Zn7MgSe8 [F-43m, #216], interstitial Ag atom (Ag_i), ordered compound, μi set to the pure elements; r²SCAN with HSE06 band edges (remark: a lower state may be missing; not checked against measurements); defect formation enthalpy with the Fermi energy at midgap 1.48 eV; preferred defect charge q with the electron chemical potential at mid-gap 1 e
BiSbTe3 [P2/m, #10], Ag-for-Bi substitution (AgBi), ordered compound, μi set to the pure elements; rev-vdW-DF2 with HSE06 band edges (remark: an unsure finite-size correction; not checked against measurements); defect formation enthalpy with the Fermi energy at midgap 0.63 eV; preferred defect charge q with the electron chemical potential at mid-gap -2 e
ZrSiO4 [I41/amd], Ru on Si's site, with the pure elements as reservoirs; rev-vdW-DF2 with HSE06 band edges (remark: not checked against measurements); defect formation enthalpy with the Fermi energy at midgap 8.72 eV; preferred defect charge q with the electron chemical potential at mid-gap 0.00 e
Zn4SeS3 [P-43m, #215], Sb-for-Zn substitution (SbZn), ordered compound, μi set to the pure elements; rev-vdW-DF2 with HSE06 band edges (remark: not checked against measurements); defect formation enthalpy with the Fermi energy at midgap 2.74 eV; preferred defect charge q with the electron chemical potential at mid-gap 1 e
Al4Sb3As [P-43m, #215], In-for-Al substitution (InAl), ordered compound, μi set to the pure elements; rev-vdW-DF2 with HSE06 band edges (remark: not checked against measurements); defect formation enthalpy with the Fermi energy at midgap 0.46 eV; preferred defect charge q with the electron chemical potential at mid-gap 0.00 e
m-ZrO2, interstitial Cr atom (Cr_i), μi = μi(pure element) for every species; HSE06 (remark: a lower state may be missing; a hybrid suits this metal reservoir poorly; not checked against measurements); defect formation enthalpy with the Fermi energy at midgap 0.27 eV
rhombohedral Bi2Te3 [R-3m], interstitial W, with the pure elements as reservoirs; rev-vdW-DF2 with HSE06 band edges (remark: a lower state may be missing; not checked against measurements); defect formation enthalpy with the Fermi energy at midgap 2.96 eV; preferred defect charge q with the electron chemical potential at mid-gap 3 e
Zn3MgSe4 [P-43m, #215], Hf-for-Zn substitution (HfZn), ordered compound, μi set to the pure elements; HSE06 (remark: a hybrid suits this metal reservoir poorly; not checked against measurements); defect formation enthalpy with the Fermi energy at midgap 0.00 eV; preferred defect charge q with the electron chemical potential at mid-gap 2 e; formation energy at the VBM for charge state +2 -2.64 eV; formation energy at the VBM for charge state +1 -0.80 eV